## amorphous In-Zn mixed oxide with a molar In-to-Zn ratio of 1:2, Zn atom (bonded to 4 O at 1.92 to 2.11 Å) (the higher in coupling of 2 such), non-defective cell, melt-quench realization 1
LAK on r²SCAN geometries results
remark: such values missed their lab check; a learned potential made the glass
⁶⁷Zn C_Q: 17.8 MHz

## tetragonal WSi$_{2}$ (I4/mmm), Ru hopping between interstitial positions
r2SCAN results
remark: not checked against measurements; may not be converged with the cell's size
dissolution energy of Ru at the rate-limiting saddle point (reference: bulk ruthenium): 8.26 eV

## the reaction CH3CH(CH3)OH* → CH3CH(CH3)O* + H* on Si-terminated C54-TiSi2(111)
harmonic transition-state theory on RPBE//rev-vdW-DF2 results
log10(k$_{f}$/s⁻¹) at 200 °C: 8.1
log10(k$_{f}$/s⁻¹) at 300 °C: 8.9
log10(k$_{f}$/s⁻¹) at 400 °C: 9.4
log₁₀(k_−1/s⁻¹), reverse step, per site with θ = 1 for each reacting adsorbate, T = 300 °C: 4.2
log10 γ at 300 °C, γ = reaction probability per gas-surface collision: -8.4

## reaction SiH2I2* → SiHI2* + H* on Si-terminated ZrSi2(021) (axes c < a < b)
harmonic transition-state theory on RPBE//rev-vdW-DF2 results
remark: no saddle, as the path falls straight to the products; further bonds break past the saddle
log₁₀(k_−1/s⁻¹), reverse step, per site with θ = 1 for each reacting adsorbate, T = 300 °C: 1.4
log10 γ at 300 °C, γ = reaction probability per gas-surface collision: -8.3

## cubic ZrN (Fm$\bar{3}$m), freestanding 0.69 nm (100) film, 3 monolayers
PBEsol on rescaled r²SCAN geometries results
remark: this method missed its lab check on elements' work functions
WF: 2.32 eV

## gas-phase fragmentation of precursor ion AcOH⁺ to product ion CH$_{3}$CO⁺ and neutral OH, parent molecule: acetic acid
ωB97M-V//ωB97X-D3(BJ) results
remark: not checked against measurements
E$_{diss}$ at 0 K: 1.12 eV

## Si(100)-(2×1), with one H on each dimer atom, Hf atom (in C12H30HfN3; bonded to 3 N, and to Si of the surface) of the adsorbed product of the step Si-H* + Hf(NEt2)4 → Si-Hf(NEt2)3* + HNEt2, coverage 0.85 per nm²
r²SCAN ΔSCF on r²SCAN+rVV10 geometries results
remark: its lab check passed, but had no case like this; its calibration, in a metal, may not carry over; the product may have lower forms; less sure for a transition metal in a compound
Hf 4f7/2 BE (vs. E$_{vac}$ of the adsorbate-free surface, one-point calibration to experiment): 20.08 eV

## anatase TiO$_{2}$
LDA results
remark: the same calculation in r2SCAN+rVV10 missed its lab check
total (electronic + ionic) dielectric constant (at 0 K): 44.6

## α-cristobalite SiO$_{2}$(101) surface with 4.9 single silanols/nm², etch step (*O)SiF3 + H2O(g) → *OH + SiF3(OH)(g) (H2O breaking the last Si-O back bond), 1.63 nm² slab model
r²SCAN+rVV10 results
remark: this method missed its lab check on barriers
barrier height ΔE‡ above the adsorbed pre-reaction complex: 1.21 eV
transition-state energy relative to the separated reactants: 0.61 eV
ΔE‡_rev (adsorbed products → TS): 0.97 eV

## clean (110) surface of GaAs, surface As atom (bonded to 3 Ga, and to Mo of the adsorbate; 0.3 Å below the adsorbate-free surface's top heavy atom) beside intact adsorbed MoO2Cl2, at a coverage of 0.74/nm²
r²SCAN ΔSCF on r²SCAN+rVV10 geometries results
remark: its lab check passed, but had no case like this; its calibration, in a metal, may not carry over
As 3d5/2 BE (vs. E$_{vac}$ of the adsorbate-free surface, one-point calibration to experiment): 45.97 eV

## clean Ru(0001) surface, reaction Ru(cymene)(chd) → C16H21Ru* + H* (by C-H scission; Ru(cymene)(chd) = (1,3-cyclohexadiene)(p-cymene)ruthenium) at a full inhibitor layer of bis(dimethylamino)dimethylsilane (bound by SiMe2(NMe2)2 → SiC6H17N2* + ½ H2; 1.9 per nm²), slab cell with a surface area of 1.57 nm²
rev-vdW-DF2//r²SCAN+rVV10 results
remark: not checked against measurements; an unconfirmed saddle; the inhibitors move aside, over an unknown barrier
transition-state energy relative to the separated reactants: 1.64 eV
barrier height measured from the adsorbed state: 2.28 eV
transition-state destabilization by the inhibitor (positive if raised), inhibited minus uninhibited surface at their respective best sites: 3.47 eV

## wurtzite GaN with Zn on 6.25% of the cation sites and W on 2.08% of the cation sites, stress-free, one quasi-random Ga44Zn3WN48 cell
PBEsol results
remark: not checked against measurements
c-axis longitudinal acoustic velocity with piezoelectric stiffening: 7.60 km s⁻¹

## amorphous In-Ga-Zn-O (In:Ga:Zn = 1:1:4), O atom (neighbours Zn at 1.87 Å (which has 4 O), Zn at 1.89 Å (4 O), Zn at 1.89 Å (5 O); 1.98 Å from the defect) at an O vacancy (charge +2; the missing O was bonded to 1 Ga and 3 Zn; nearest metals Zn at 1.8 Å, Zn at 2.3 Å, Zn at 2.3 Å, Ga at 2.3 Å and Ga at 3.2 Å), broadening of 1 eV, energy axis shifted so the ZnO peak matches experiment
LAK with a full core hole on r²SCAN geometries results
remark: such values missed their lab check; a learned potential made the glass; includes a lasting rearrangement of the glass
X-ray absorption onset E$_{onset}$ at the O K edge (0.25 Mb criterion): 531.37 eV
O K-edge XAS centroid (528–548 eV): 538.32 eV
E$_{peak}$ (O K-edge XAS, peak 1 of 3): 535.3 eV
energy of the 2nd of 3 peaks in the O K-edge XANES: 542.8 eV
energy of the 3rd of 3 peaks in the O K-edge XAS spectrum: 546.4 eV

## hexagonal TaSi$_{2}$ (P6$_{2}$22), vacancy-assisted Ru migration, substituting for Ta, as a complex with a vacant Ta site
r2SCAN results
remark: not checked against measurements; an upper bound; activation energies built on it missed their lab check
migration energy along [001]: 6.00 eV
upper bound on the migration barrier for three-dimensional diffusion: 6.18 eV
maximum saddle-point energy of the dopant-moving jumps, with the lowest dopant–vacancy pair as zero: 4.35 eV

## cubic MgO (Fm$\bar{3}$m), Sr on the Mg site, uncharged defects, concentration 1×10^20 cm^-3
HSE06 (partly with r²SCAN force constants) + T-matrix and Boltzmann transport results
remark: the same calculation in r2SCAN missed its lab check
average phonon-defect scattering rate at 2 THz due to the mass difference only: 0.86 ns⁻¹
average phonon-defect scattering rate at 3 THz due to the mass difference only: 7.7 ns⁻¹
average phonon-defect scattering rate at 4 THz due to the mass difference only: 72 ns⁻¹
average phonon-defect scattering rate at 6 THz due to the mass difference only: 120 ns⁻¹
average phonon-defect scattering rate at 8 THz due to the mass difference only: 32 ns⁻¹
average phonon-defect scattering rate at 12 THz due to the mass difference only: 20 ns⁻¹

## rutile SnO$_{2}$, Zn on the Sn site adjacent to H in an interstitial position, charge -1, atom: O with 1 H at 0.99 Å, 2 Sn at 2.10 to 2.14 Å and 1 Zn at 2.35 Å, 1.0 Å from the defect
r2SCAN results
ground-state Bader charge of O: -1.31 e
Bader charge difference Δq of O (defective minus pristine crystal): -0.02 e

## the reaction NH3* + F* → NH2* + HF* on Co(0001)
harmonic transition-state theory on rev-vdW-DF2 results
remark: this method missed its lab check on barriers
log10 of the forward rate constant in site⁻¹ s⁻¹ at 200 °C and unit coverages: 4.9
log10 of the forward rate constant in site⁻¹ s⁻¹ at 300 °C and unit coverages: 6.2
log10 of the forward rate constant in site⁻¹ s⁻¹ at 400 °C and unit coverages: 7.1
log₁₀(k_−1/s⁻¹), reverse step, per site with θ = 1 for each reacting adsorbate, T = 300 °C: 11.3

## rutile GeO$_{2}$(110) after surface fluorination to a terminal F coverage of 5.6/nm² and a bridging F coverage of 5.6/nm², etch step *GeF + *O + HF(g) + H2O(g) → *GeF-F + *O-H + H2O(g) (HF splitting its H-F bond over GeF and O, with H2O as the proton's relay), A = 1.07 nm² per surface cell
rev-vdW-DF2//r²SCAN+rVV10 results
remark: not checked against measurements; a higher saddle may lie on the way; other bonds change too; sensitive to the slab's thickness
barrier height measured from the adsorbed state: 1.46 eV
transition-state energy relative to the separated reactants: 0.67 eV
reverse reaction barrier with an intermediate as the initial state: 0.07 eV
overall activation energy with desorption included, taken as the largest climb from any state to a later one: 1.60 eV

## near-interfacial V_O defect with one Se atom added, a-SiO$_{2}$ on a-InGaZnO$_{4}$, model #2, 1.2 Å into the a-InGaZnO$_{4}$ from interface 1
TASK results
remark: one site in one model; a metastable level in HSE06; includes a wider rearrangement of the stack; its depth differs with its charge; the same calculation in HSE06 missed its lab check
(+2/+1) charge transition level above the a-InGaZnO$_{4}$ VBM: 1.05 eV

## Ge(100)-(2×1) slab with one OH at the same end of every dimer in a row and one H at the opposite end, Hf atom (in C9H24HfN3; bonded to 3 N, and to O of the surface) of the adsorbed product of the step O-H* + Hf(NEtMe)4 → O-Hf(NEtMe)3* + HNEtMe, at a coverage of 0.78/nm²
PBEsol ΔSCF on r²SCAN+rVV10 geometries results
remark: its lab check passed, but had no case like this; its calibration, in a metal, may not carry over; the product may have lower forms; less sure for a transition metal in a compound
Hf 4f7/2 BE (vs. E$_{vac}$ of the adsorbate-free surface, one-point calibration to experiment): 19.66 eV

## 3-layer stack of α-In2Se3 (fourfold side down) in AbBcA BcCaB CaAbC stacking, sites labeled bottom to top, uppercase for anions and lowercase for cations
rev-vdW-DF2 results
remark: not checked against measurements; rough, as the gap is nearly or fully closed; a negative gap means that bands overlap
calculated energy band gap: -0.08 eV

## aqueous-phase [AuI(H$_{2}$O)], geometry: linear, multiplicity: 1
ωB97M-V/SMD//B3LYP-D4 with no outer waters results
Wiberg index for the gold–iodine bond: 0.63
Wiberg bond index between gold and the aqua ligand: 0.22

## Gd,Ti-codoped m-ZrO$_{2}$ (P21/c), 6.25% Gd and 3.12% Ti per cation site, compensating V_O on 1.56% of O sites, cell and ions relaxed to zero stress, single Zr$_{29}$Gd$_{2}$TiO$_{63}$ SQS cell
r2SCAN results
ε$_{r}$^S (static, mean): 20.3
ε$_{min}$^S (static, smallest principal value): 17.4
intermediate principal component of the static permittivity tensor (clamped): 21.0
maximum principal value of the clamped static dielectric tensor (constant strain): 22.6

## amorphous HfO$_{2}$ surface with OH at an areal density of 6.7 nm⁻², Hf atom (in Cl3Hf; bonded to 3 Cl, and to 2 O of the surface) of the adsorbed product of the step O-H* + HfCl4 → O-HfCl3* + HCl, at a coverage of 0.84/nm²
HSE06 ΔSCF on r²SCAN+rVV10 geometries results
remark: its lab check passed, but had no case like this; one small patch, and a learned potential made the glass; its calibration, in a metal, may not carry over; the product may have lower forms; less sure for a transition metal in a compound
Hf 4f7/2 BE (vs. E$_{vac}$ of the adsorbate-free surface, one-point calibration to experiment): 21.22 eV

## In-doped monoclinic ZrO$_{2}$ (P21/c) with In on 12.5% of cation sites and charge-compensating vacancies on 3.12% of O sites, cell and ions relaxed to zero stress, single Zr$_{28}$In$_{4}$O$_{62}$ SQS cell
r2SCAN results
remark: not checked against measurements
energy relative to the polar o-phase (Pca2_1): -46.6 meV per formula unit

## amorphous Ga-Zn mixed oxide with a molar Ga-to-Zn ratio of 1:5, O atom (bonded to 4 Zn; 2.79 Å from the defect) at an O vacancy holding two H (charge 0; as two H on metals; the missing O was bonded to 2 Ga and 1 Zn; nearest metals Ga at 1.7 Å, Zn at 1.9 Å, Ga at 2.9 Å, Zn at 3.4 Å and Zn at 3.6 Å)
LAK on r²SCAN geometries results
remark: such values missed their lab check; a learned potential made the glass; includes a lasting rearrangement of the glass
¹⁷O quadrupolar coupling constant C_Q: -1.41 MHz

## β-Ga$_{2}$O$_{3}$ (C2/m), H in an interstitial position adjacent to the O self-interstitial, ground-state configuration in each charge state
HSE06 results
remark: not checked against measurements
lowest principal value of the force dipole tensor at defect charge q = -1, Fermi level at the top of the valence band (positive when it dilates the crystal): 14.0 eV
middle eigenvalue of the elastic dipole tensor, charge state -1, E$_{F}$ at the valence band maximum (positive for lattice expansion): 19.2 eV
elastic dipole tensor, max. principal value (q = -1, E$_{F}$ at VBM, > 0 for expansion): 20.8 eV

## oxidation of the In–P bond in In(OH)$_{2}$(H$_{2}$O)-PH$_{2}$ (a cluster model of InP) by aqueous H$_{2}$O$_{2}$ in the presence of H$_{3}$O⁺, 3 extra waters included explicitly, relative to the preassociated etchant at 1 M, multistep oxidation path
PBE0-D3(BJ)/SMD//B3LYP-D4 results
remark: this method missed its lab check; the change with temperature is unreliable; the metal has fewer neighbors than in many solids, so may react far more easily than its film; the metal may hold too few waters; ωB97M-V's barriers on metals are below measured ones
decadic logarithm of the Eyring–Polanyi rate per bond in s⁻¹ at 80 °C with the pre-formed etchant complex at 1 mol dm⁻³: -1.3

## 2H-MoS$_{2}$ (P6$_{3}$/mmc), N in an interstitial position
r²SCAN+rVV10 with HSE06 band edges results
remark: a lower state may be missing
ε(0/-) − E$_{v}$: 0.67 eV
E$_{c}$ − ε(0/-): 0.81 eV

## 5L-WS$_{2}$ (AbA BcB CaC AbA BcB), sites labeled bottom to top, uppercase for anions and lowercase for cations
rev-vdW-DF2 results
remark: not checked against measurements
interlayer distance between the facing atomic planes of layers 1 and 2 from the bottom: 3.051 angstrom
interlayer distance between the facing atomic planes of layers 2 and 3 from the bottom: 3.050 angstrom
interlayer distance between the facing atomic planes of layers 3 and 4 from the bottom: 3.050 angstrom
interlayer distance between the facing atomic planes of layers 4 and 5 from the bottom: 3.051 angstrom

## the gas-phase reaction InBr3(C2H4) → InBr3 + C2H4
a collision-limit estimate on PBE0-D3(BJ) results
remark: not checked against measurements
upper-bound log10 k(p→∞) at 200 °C, with k in s⁻¹: 11.4
upper-bound log10 k(p→∞) at 300 °C, with k in s⁻¹: 12.3
upper-bound log10 k(p→∞) at 400 °C, with k in s⁻¹: 13.0

## an isolated pair of neutral Nb and W atoms, lowest electronic state found, relative to the separate atoms
scalar-relativistic Hartree-Fock results
remark: not checked against measurements; lacks spin-orbit coupling, which matters here
pair potential V(r) at r = 1.1 Å: 134.6 eV
pair potential V(r) at r = 1.2 Å: 82.26 eV
pair potential V(r) at r = 1.3 Å: 50.14 eV
pair potential V(r) at r = 1.4 Å: 30.41 eV
pair potential V(r) at r = 1.5 Å: 18.55 eV
pair potential V(r) at r = 1.6 Å: 11.59 eV